Computed values

Crystal	Space group	Method	Average volume per atom [Å³/atom]
Pd6Ge2Si	#174	PET-OMAD-S (machine-learned potential)	14